We ran DFT (LDA) on the (10-10) surface of H$_{4}$NF-I (3.8 Å thin film) and found that its ionization energy is 7.08 eV.

When ordered In$_{0.4}$Al$_{0.6}$As$_{0.8}$P$_{0.2}$ [Imm2, orthorhombic] is calculated with MACE-MPA-0 (machine-learned potential), the Voigt–Reuss–Hill shear modulus is 29.83 GPa, the Hill Young's modulus E$_{H}$ is 78.20 GPa, the highest Gamma-point phonon wavenumber of the calculated cell is 394.8 1/cm, the energy of mixing ΔE$_{mix}$ (reference states: In$_{2}$Al$_{3}$P$_{5}$ and In$_{2}$Al$_{3}$As$_{5}$, both in space group Imm2) is 0.046 meV per atom, the ν$_{H}$ is 0.311 and the empirically predicted hardness H$_{V}$ is 4.504 GPa.